PET-MAD-S 1.6 (machine-learned potential) predicts that a (010)-oriented orthorhombic Ta5Ru surface (space group Cmmm) (d_slab = 13.7 Å) has a surface formation energy of 2.9 J m⁻². r²SCAN+D3(BJ)-ATM+SOC gives an ultrathin sheet of monoclinic Mo4S5Se2Te (space group Pm) (3 monolayers) a cleavage energy of 0.3 J m⁻². HSE06+D3 gives an ultrathin sheet of monoclinic HfZrTiS6 (space group Cm) (1L) an ionization potential (IP) of 6.8 eV. hybrid DFT (HSE06) gives the (100) surface of LiCl2 (space group P-1) (10.5 Å film) an electron affinity of 3.8 eV. optPBE-vdW predicts that a (100)-oriented tetragonal Ti3Sn surface (space group I4/mmm) (d_slab = 4.0 Å) has a DOS within ~0.2 eV of EF of 1.331 states/eV per atom. DFT (PBEsol) predicts that N replacing C (N_C) (next to 2 Hf, 3 Ta and 1 V) in monoclinic HfTa4VC4 (space group P2/m) (1 of 16 replaced) has a DOS within ~0.4 eV of EF of 0.346 states/eV per atom. BLYP gives a (11-20)-oriented rhombohedral CsPtF6 surface (space group R-3m) (d_slab = 4.0 Å) a DOS within ~0.2 eV of EF of 1.856 states/eV per atom. r²SCAN+rVV10 gives Fe replacing Mn (FeMn) in orthorhombic MnCoO4 (space group Imma) (1 of 4 replaced) a DOS within ~0.4 eV of EF of 0.312 states/eV per atom, a DOS spin polarization near EF of -78.55 %, a total magnetic moment per cell of 15 μB and a maximum spin magnetic moment on a single atom of 2.643 μB.